- SnPbS2 (No. 166), substitutional indium on the tin site, substituted fraction x = 1/7: DFT (PBEsol) ΔE_sub 0.31 eV
- Al2Fe3Si (No. 164), substitutional indium on the silicon site, substituted fraction x = 1/9: BEEF-vdW (remark: doubtful: it includes the strain energy of another functional's geometry) ΔE_sub 2.89 eV
- M-type lutetium orthotantalate (No. 15), substitutional tellurium on the lutetium site, substituted fraction x = 1/4: MACE-MPA-0+D3(BJ) (machine-learned potential) ΔE_sub 8.37 eV
- orthorhombic-II hafnium(IV) oxide, substitutional rhenium on the hafnium site, substituted fraction x = 1/8: hybrid DFT (HSE06) (remark: doubtful) ΔE_sub 8.11 eV
- Mg2HgZnTe4 (Pm), Bi substituting for Te (next to 1 Hg, 1 Mg and 2 Zn), 1 in 16: LAK (remark: doubtful: it includes the strain energy of another functional's geometry) ΔE_sub 1.98 eV
- chalcopyrite zinc germanium diarsenide, substitutional phosphorus on the zinc site, substituted fraction x = 1/16: hybrid DFT (HSE06) (remark: doubtful: it includes the strain energy of another functional's geometry) ΔE_sub 3.56 eV
- Mn5Si3-type Y5Si3, substitutional aluminum on the silicon site, substituted fraction x = 1/12: r2SCAN+SOC (remark: doubtful: it includes the strain energy of another functional's geometry) ΔE_sub 1.24 eV
- CuCd2GaTe4 (I-42m), In substituting for Cd, 1 in 8: vdW-DF2 (remark: doubtful: it includes the strain energy of another functional's geometry) ΔE_sub 0.47 eV
- AuI (Cmcm), S substituting for I, 1 in 16: r2SCAN+D3(BJ) ΔE_sub 1.11 eV
- TaHfN2 (No. 164), substitutional zirconium on the hafnium site, substituted fraction x = 1/9: DFT (r2SCAN) ΔE_sub -0.16 eV
- alpha-GeTe (R3m), Au substituting for Ge, 1 in 16: BEEF-vdW (remark: doubtful: it includes the strain energy of another functional's geometry) ΔE_sub 0.71 eV
- Al4Ga4PAs7 (No. 146), substitutional germanium on the aluminum site (site 2 of 2), substituted fraction x = 1/8: DFT (LDA) (remark: doubtful: it includes the strain energy of another functional's geometry) ΔE_sub 1.26 eV
- MoWSe2Te2 (No. 164), substitutional niobium on the tungsten site, substituted fraction x = 1/6: mBEEF (remark: doubtful: it includes the strain energy of another functional's geometry) ΔE_sub -1.27 eV
- Hg3Cd4S6Se (No. 1), substitutional phosphorus on the sulfur site (site 6 of 6), substituted fraction x = 1/12: DFT (r2SCAN) ΔE_sub 1.95 eV
- silver aluminium diselenide (AgAlSe2) (No. 84), substitutional cadmium on the aluminum site, substituted fraction x = 1/8: BLYP (remark: doubtful: it includes the strain energy of another functional's geometry) ΔE_sub 2.70 eV
- CrCaF5 (No. 15), substitutional lutetium on the calcium site, substituted fraction x = 1/4: r2SCAN+rVV10 (remark: doubtful: it includes the strain energy of another functional's geometry) ΔE_sub -0.19 eV
- BaSi4O9 (P-6c2), Ti substituting for Si (4-fold site), 1 in 8: hybrid DFT (HSE06) ΔE_sub -0.33 eV
- Ti5HfN4O6 (No. 8), substitutional phosphorus on the nitrogen site (site 1 of 4), substituted fraction x = 1/12: hybrid DFT (HSE06) (remark: doubtful: it includes the strain energy of another functional's geometry) ΔE_sub 3.02 eV
- Zn4MoZr (No. 216), substitutional niobium on the molybdenum site, substituted fraction x = 1/4: TM (remark: doubtful: it includes the strain energy of another functional's geometry) ΔE_sub -0.16 eV
- InNi5P (No. 123), substitutional arsenic on the phosphorus site, substituted fraction x = 1/4: DFT (r2SCAN) ΔE_sub 1.15 eV
- GeBiTe3 (No. 162), substitutional tin on the bismuth site, substituted fraction x = 1/6: HSE06+D3(BJ) (remark: doubtful: it includes the strain energy of another functional's geometry) ΔE_sub 0.08 eV
- Bi4As2S3 (No. 164), substitutional selenium on the arsenic site, substituted fraction x = 1/8: SG4 (remark: doubtful: it includes the strain energy of another functional's geometry) ΔE_sub -0.44 eV
- ordered HgS0.25Se0.75 (No. 156), substitutional antimony on the sulfur site, substituted fraction x = 1/4: DFT (PBEsol) ΔE_sub 1.11 eV
- Sn3AlCu4La2 (No. 21), substitutional zinc on the tin site (4-fold site), substituted fraction x = 1/9: hybrid DFT (HSE06) ΔE_sub 0.61 eV